Calculated properties

formula  functional  E<sub>c</sub>(second layer) - E<sub>c</sub>(first layer) [eV]  calculated E<sub>g</sub>(first layer) [eV]  calculated E<sub>g</sub>(second layer) [eV]
AlGaN (31.25% Al)/InAlN (6.25% In) heterostructure grown on AlN(0001)  HSE06 with spin–orbit coupling  0.584  3.97  4.97